Computed values

Calculations on the reactant complex of the gas-phase reaction Al(CH3CH(CH3)O)(CH3)2 + SiH3NHSiH3 → Al(CH3CH(CH3)O)(N(SiH3)2)(CH3) + CH4 (singlet; second reactant: a molecular model of an imide bridge; surface modeled: silicon nitride) with PW6B95-D3(BJ)//ωB97X-D3(BJ) (remark: not checked against measurements) yield an enthalpy at 298 K relative to the separated reactants of -81.5 kJ/mol.
Calculations on an intermediate in the gas-phase ligand-exchange reaction NiCl2 + Al(CH3)3 → Ni(CH3)Cl + Al(CH3)2Cl (2S + 1 = 3, old and new bonds coexisting) with PW6B95-D3(BJ)//ωB97X-D3(BJ) (ωB97X-V for some structures) (remark: not checked against measurements) yield an enthalpy at 298 K relative to the separated reactants of -145.9 kJ/mol.
Calculations on the reactant complex of the gas-phase reaction HN(CH3)2 + SiCl(OSiH3)3 → HCl + Si(OSiH3)3(N(CH3)2) (singlet; second reactant: a molecular model of a chloride; surface modeled: silica) with ωB97M-V//ωB97X-D3(BJ) (remark: not checked against measurements) yield an enthalpy at 298 K relative to the separated reactants of -29.3 kJ/mol.
Calculations on the reactant complex of the gas-phase ligand exchange Al(CH3CH(CH3)O)(CH3)2 + AlH3 → AlH(CH3CH(CH3)O)(CH3) + AlH2(CH3) (spin-zero state) with ωB97M-V//ωB97X-D3(BJ) (remark: not checked against measurements) yield an enthalpy at 298 K relative to the separated reactants of -188.3 kJ/mol.
Calculations on the reactant complex of the gas-phase oxidative addition Ir(acac) + H2O → IrH(acac)(OH) (singlet; acac: acetylacetonate) with PBE0-D3(BJ)//ωB97X-D3(BJ) (remark: not checked against measurements) yield an enthalpy at 298 K relative to the separated reactants of -105.2 kJ/mol.
Calculations on the reactant complex of the gas-phase protolysis Rh(acac)(cod) + HCOOH → Rh(HCOO)(cod) + Hacac (singlet; Hacac: acetylacetone (enol), acac: acetylacetonate, cod: 1,5-cyclooctadiene) with PW6B95-D3(BJ)//ωB97X-D3(BJ) (remark: not checked against measurements) yield an enthalpy at 298 K relative to the separated reactants of -38.1 kJ/mol.
Calculations on the pre-reactive complex for HF + cyclo-(NHSiH2NHSiH2) → NH2SiH2NHSiH2F (gas phase) (singlet; second reactant: a molecular model of a silazane ring of two Si; surface modeled: silicon nitride) with PBE0-D3(BJ)//ωB97X-D3(BJ) (remark: not checked against measurements; a structure keeps a stray imaginary mode) yield an enthalpy at 298 K relative to the separated reactants of -36.0 kJ/mol.
Calculations on the reactant complex of the gas-phase reaction HfCpCl3 + Si(NH2)4 → Hf(NH2)Cl3 + Si(NH2)3(cyclo[CHCHCHCHCH]) (singlet; second reactant: a molecular model of an amino group; surface modeled: silicon nitride) with ωB97M-V//ωB97X-D3(BJ) (remark: not checked against measurements) yield an enthalpy at 298 K relative to the separated reactants of -73.3 kJ/mol.